Computed values

Formula & Symmetry & Case & Functional & Remark & Result & measured \\
\hline
orthorhombic Ti$_{3}$Mo$_{3}$B$_{4}$ & #38 & - & r2SCAN+DMFT at 600 K with a fixed double counting & - & minimum of the magnetic-ion character at the VBM and at the CBM (DMFT, 0 if gapless or if the gap is set by a wide band) 0.00 % & - \\
monoclinic ReN$_{2}$ (rhenium dinitride) & #14 & (110) surface & r2SCAN meta-GGA & - & specific surface energy 2.09 J m-2 & - \\
HoFe2Al & R-3m & - & r2SCAN meta-GGA & 4f levels left out & theoretical bandgap energy 0.00 eV & - \\
triclinic PtSi$_{3}$P$_{2}$ & #1 & - & r2SCAN meta-GGA & - & ΔH$_{f}$ -0.46 eV atom⁻¹ & - \\
L12 FePd3 & Pm-3m & double counting: fixed, kelvin: 600 & r2SCAN+DMFT at 600 K with a fixed double counting, paramagnetic & - & paramagnetic DMFT band gap 0.0 eV; largest long-time local moment (z component, paramagnetic DMFT) 3.04 Bohr magnetons; largest single-axis instantaneous local moment from dynamical mean-field theory 3.16 Bohr magnetons & FePd3 (Pm-3m): band gap = 0 eV (a metal, no gap) \\
MgCdZn2Te4 & I-42m & - & HSE06, with r2SCAN's spin-orbit correction & - & theoretical energy gap of the cell's light-absorbing material 1.91 eV & - \\
tetragonal RbInTe$_{2}$ & #140 & - & derived from DFT (r2SCAN) & - & energy gap E$_{g}$ of the r²SCAN calculation used as input to G₀W₀ 1.53 eV & - \\
Sr2Fe2O5 & Fmmm & - & r2SCAN+U & - & mass density 4.94 g cm⁻³; E$_{hull}$ (compound itself excluded from the hull) 27 meV atom⁻¹ & - \\